Simulation summary

| Formula | Case | Functional | Ti-centred 3d character of the orbital holding the additional electron in the fragmented anion [%] | O-centred 2p character of the orbital holding the additional electron in the fragmented anion [%] | Excess-electron orbital weight outside the occupied shells of the isolated atoms (dissociated anion) [%] | RMS radius of the excess-electron orbital in the fragmented anion [Å] |
|---|---|---|---|---|---|---|
| gaseous Ti(OMe)4(OH2) | name: aquatetramethoxotitanium | ωB97M-V//ωB97X-D3(BJ) | 82 | 7 | 8 | 1.1 |